Calculated properties

Crystal  Space group  Theory  Remark  Result  experiment
Pd3GaSb  P21/m  r2SCAN  -  states at the Fermi level 0.31 per eV per atom  -
Cs2KNpF6  R-3m  r2SCAN  -  mean electron mass 0.51 electron masses  -
CsHgBr3  P3_121  r²SCAN+rVV10  -  elastic constant (C11) 22.2 GPa; elastic constant (C12) 10.0 GPa; elastic constant (C13) 11.2 GPa; elastic constant (C33) 31.9 GPa; elastic constant (C44) 2.8 GPa; elastic constant (C14) 2.0 GPa  -
Pa2Os2In  P4/mbm  r2SCAN  -  mean Bader charge (Pa) 1.45 e; mean Bader charge (Os) -1.41 e; mean Bader charge (In) -0.08 e  -
Ta2AuZn  Cmm2  r2SCAN  -  energy of formation -0.09 eV per atom  -
Mg2SBr2  P-3m1  r²SCAN+rVV10 shifted to the HSE06 gap  -  refractive index at 589 nm (across c) 2.04; refractive index at 589 nm (along c) 2.02  -
V2O5  P21/c  r²SCAN+rVV10 shifted to the HSE06 gap  -  refractive index at long wavelengths 2.35; electronic permittivity 5.52; refractive index at 589 nm 2.49; birefringence at long wavelengths 0.173; birefringence at 589 nm 0.172; Abbe number 12  V2O5 (Pmmn): refractive index 2.42, electronic permittivity 4
Zn2(BO3)(OH)·H2O  P1  r²SCAN+rVV10  -  electrons per atom (filled shells, O 2p) 5.2; band centre from the valence band top (filled shells, O 2p) -3.26 eV  -
Sc5W2C7  Cmmm  r2SCAN  -  shear modulus 111 GPa; Young's modulus 276 GPa; Poisson ratio 0.25; density 6.39 g/cm³; hydrostatic bulk modulus 183 GPa; universal anisotropy index 0.53  -
InSbSe2  R-3m  r²SCAN+rVV10  metallic, and in good metals electrons carry most of the heat  bulk over shear modulus 1.81; longitudinal sound speed 3.56 km/s; transverse sound speed 2.01 km/s; mean sound speed 2.23 km/s; Debye temperature 223 K; minimum lattice thermal conductivity 0.47 W/(m K)  -
LiAcHf2N4  Cmcm  r2SCAN  -  mean electron mass 0.36 electron masses  -
ZrPdAuZn  F-43m  r2SCAN  -  reflectance (450 nm) 36 %; reflectance (550 nm) 44 %; reflectance (633 nm) 40 %; reflectance (650 nm) 42 %  -
La2Rh2H5  Imma  r2SCAN  -  field gradient Vzz (La) -0.51 ×10²¹ V/m²; field gradient's asymmetry (La) 0.53; quadrupole coupling size (La) 2.53 MHz; highest NQR line (La) 0.527 MHz  -
Ba2RhAuGa  P4/nmm  r2SCAN  -  permittivity at 633 nm (ε1) -5.7; permittivity at 633 nm (ε2) 11  -
Hf2Ti3In  Pmc21  r2SCAN  -  largest spin moment within a sphere 0.84 μB; best other order less best altermagnet -2.6 meV per magnetic atom  -
MnSbSe2I  C2/m  HSE06  -  calculated band gap 1.81 eV  -
C13H10BrNO2  P-1  r²SCAN+rVV10  -  electron density of states mass 5.2 m_e; effective density of conduction states at 300 K 3e+20 per cm³; distance to the next conduction band 0.01 eV; hole mass 4.6 m_e; hole density of states mass 5.0 m_e; effective density of valence states at 300 K 2.8e+20 per cm³  -
Sr2AlRhO6  Fm-3m  r2SCAN  -  plasma frequency 2.08 eV; rms Fermi velocity 2.61 ×10⁵ m/s; resistivity times mean free path 30.1 ×10⁻¹⁶ Ω m²  -
TlDySe2  R-3m  r²SCAN+rVV10 shifted to the HSE06 gap  -  refractive index at long wavelengths 2.76; electronic permittivity 7.60; refractive index at 589 nm 3.03; birefringence at long wavelengths 0.098; birefringence at 589 nm 0.129; onset of direct absorption at 1 per μm 2.79 eV  -
MoRh5Pt6  Immm  r2SCAN  -  interband ε2 (0.5 eV) 237; interband ε2 (0.75 eV) 124; interband ε2 (1 eV) 89; interband ε2 (1.25 eV) 68; interband ε2 (1.5 eV) 52; interband ε2 (2 eV) 33  -
CaHfCu4Al2  P-6m2  r2SCAN  -  mean interband ε2 from 800 to 2500 nm 27  -
BaPd2Al2  I4/mmm  r2SCAN  metallic, and in good metals electrons carry most of the heat  bulk over shear modulus 2.47; longitudinal sound speed 3.57 km/s; transverse sound speed 1.83 km/s; mean sound speed 2.05 km/s; Debye temperature 218 K; minimum lattice thermal conductivity 0.51 W/(m K)  -
CaInAlF6  P312  r²SCAN shifted to the HSE06 gap  -  refractive index at long wavelengths 1.54; electronic permittivity 2.37; refractive index at 589 nm 1.57; birefringence at long wavelengths 0.023; birefringence at 589 nm 0.028; Abbe number 28  -
ZrW14Mo  Cmmm  r2SCAN  -  resistivity times mean free path along worst axis 11.7 ×10⁻¹⁶ Ω m²  -